Calculated properties

N(CH3)2 adsorbed on Mo(110) with an O precoverage of 10.7 nm⁻², slab area 1.12 × 10⁻¹⁴ cm² per cell by rev-vdW-DF2 (remark: this method missed its lab check on clean surfaces; the layer has a lower arrangement that the search missed) -> formation energy (against CH4(g), NH3(g) and H2(g)) 0.62 eV, change in adsorption energy from the clean surface (positive if weaker) 0.08 eV